Calculations on Te-substituted 4H-SiC (P63mc, 2.08% of C atoms replaced, dopant density 1.0×10²¹ cm⁻³) (periodic array of neutral dopants, site beside 4 Si (hexagonal), at the undoped r2SCAN lattice, site symmetry m) with r2SCAN (remark: not checked against measurements; another form is close in energy, and other methods may prefer it) yield a stress-free strain along c of 0.714 %, a basal-plane strain upon cell relaxation of 0.742 %, a dopant lattice expansion coefficient β = (Δa/a)/N of 7.27 Å³ and a calculated ΔEg from dopant-induced strain only of 0.003 eV.